First-principles data

Compound  Symmetry  Case  Method  Remark  Result
tungsten pentachloride (WCl5)  C2/m  -  RPBE//rev-vdW-DF2  not checked against measurements; open d shells are described poorly without a U  harmonic free energy of formation at 200 °C (from solid W and Cl2 gas at 1 bar) -0.441 eV/atom; harmonic free energy of formation at 300 °C (from solid W and Cl2 gas at 1 bar) -0.379 eV/atom; harmonic free energy of formation at 400 °C (from solid W and Cl2 gas at 1 bar) -0.318 eV/atom
alpha-quartz silicon dioxide  P3_221  Au_i center, under the most favourable growth conditions for the dopant, Δμ_Au = 0 eV relative to the elemental phase  r²SCAN with HSE06 band edges  a lower state may be missing; an unsure finite-size correction; not checked against measurements  formation energy with Fermi level at valence band top (charge +2) -0.61 eV